Simulation summary

Crystal; Symmetry; Theory; Result
NiIBr; P63mc; r2SCAN+U+rVV10; "dNN(Ni–Br) 2.61 Å; dNN(Ni–I) 2.71 Å"
InZr; I4_1/amd, No. 141; r2SCAN meta-GGA; dNN(Zr–In) 3.01 Å
Pt2MgCa; Pmmm, No. 47; r2SCAN meta-GGA; "dNN(Mg–Pt) 2.74 Å; dNN(Ca–Pt) 3.01 Å"
La2YGaO; P4/mmm; r2SCAN meta-GGA; "dNN(Y–O) 2.35 Å; dNN(La–O) 2.52 Å; dNN(La–Ga) 3.44 Å"
Ru4FeSc3; P4/mmm, No. 123; r2SCAN meta-GGA; "dNN(Fe–Ru) 2.62 Å; dNN(Sc–Ru) 2.73 Å"
Ga2Zn2Sr; I4/mmm, No. 139; r2SCAN meta-GGA; "shortest Ga–Ga distance 2.55 Å; dNN(Zn–Ga) 2.58 Å; dNN(Sr–Ga) 3.32 Å"
CrTaO4 (chromium(III) tantalate); P2/c, No. 13; r2SCAN+U; "dNN(Ta–O) 1.91 Å; dNN(Cr–O) 1.99 Å"
Ga2Zn2La; I4/mmm, No. 139; r2SCAN meta-GGA; "shortest Ga–Ga distance 2.51 Å; dNN(Zn–Ga) 2.56 Å; dNN(La–Ga) 3.28 Å"
Li3PaU2S6; C2/m; r2SCAN meta-GGA; "dNN(Li–S) 2.69 Å; dNN(Pa–S) 2.75 Å; dNN(U–S) 2.79 Å"
IrSbTe; P2_1/c, No. 14; r2SCAN meta-GGA; "dNN(Ir–Sb) 2.63 Å; dNN(Ir–Te) 2.66 Å"
Ti3Co2Au; P4/mmm; r2SCAN meta-GGA; "dNN(Ti–Co) 2.56 Å; dNN(Ti–Au) 2.87 Å"
InZn2Pd2; P4/mbm, No. 127; r2SCAN meta-GGA; "shortest Zn–Zn distance 2.55 Å; dNN(Pd–Zn) 2.58 Å; dNN(Zn–In) 2.87 Å"
AuSbPo; C2/c; r2SCAN+rVV10; "dNN(Au–Sb) 2.70 Å; dNN(Au–Po) 2.83 Å"
SnMnNa2Cl6; R3, No. 146; r2SCAN+U+rVV10; "dNN(Mn–Cl) 2.51 Å; dNN(Na–Cl) 2.71 Å; dNN(Sn–Cl) 2.76 Å"
hexagonal trirubidium antimonide; -; r2SCAN+rVV10; "dNN(Rb–Sb) 3.64 Å; shortest Rb–Rb distance 3.70 Å"
SnGa2Sc2; P4/mbm, No. 127; r2SCAN meta-GGA; "shortest Ga–Ga distance 2.44 Å; dNN(Ga–Sn) 2.75 Å; dNN(Sc–Ga) 2.87 Å"